{"compound": "trigonal MnIr₃Al₂ intermetallic", "space_group": "P-3m1, #164", "system": "(10-10) face, 3.7 Å thin film", "method": "r2SCAN", "remark": "doubtful", "work function φ [eV]": 4.71}
{"compound": "tetragonal ZrNi₂Cu intermetallic", "space_group": "I4/mmm, #139", "system": "(100) face, 5.7 Å thin film", "method": "r2SCAN", "work function φ [eV]": 3.96}
{"compound": "DyTiGe (dysprosium titanium germanide)", "system": "film, in (001) orientation,, approximately 8 Å thick, with Sc on the outermost Dy sites", "method": "PBEsol+SOC", "work function φ [eV]": 3.30}
{"compound": "tetragonal W₂IrRh intermetallic", "space_group": "I4/mmm, #139", "system": "(100) face, 5.8 Å thin film", "method": "r2SCAN", "work function φ [eV]": 4.67}